First-principles data

h-BN, Ar_{i} defect
functional: HSE06
nearest-neighbour Ar–B distance, charge state 0: 2.56 Å